Q: What does HSE06 on r2SCAN+rVV10 geometries give for Ca-doped tetragonal (P42/nmc) ZrO2 with Ca on 6.25% of cation sites and compensating vacancies on 3.12% of O sites (epitaxially strained to the (001) plane of the polar phase at +2% biaxial strain, in its own lowest-energy orientation, single Zr30Ca2O62 SQS) (remark: not checked against measurements; the tetragonal cell is distorted, and is tetragonal only on average)?
A: The computed bandgap (counting any defect levels) is 5.36 eV.

Q: What does hybrid DFT (HSE06) give for the complex formed by an oxygen vacancy and sulfur on the oxygen site in monoclinic HfO2 (3-fold Hf-coordinated O site (mean distance 2.08 Å) and 3-fold Hf-coordinated O site (mean distance 2.08 Å), total magnetic moment 0 μB for q = +2 and 1 μB for q = +1, metastable configuration for q = +1) (remark: it has rearranged away from the named sites; the host also self-traps holes; such barriers missed their lab check, and real ones can be far lower)?
A: The classical barrier to hole trapping by the defect in charge state +1, from configuration-coordinate curves is 2.32 eV.